- a regular Si-Si bond with added 2 H near the interface of SiO2 on relaxed Si0.5Ge0.5(001), 0.7 Å into the Si0.5Ge0.5 from interface 2: TASK (remark: one site in one model; one charge is only metastable; the same calculation in HSE06 missed its lab check) energy of the +1/0 transition level relative to the valence-band edge of Si₀.₅Ge₀.₅ -3.14 eV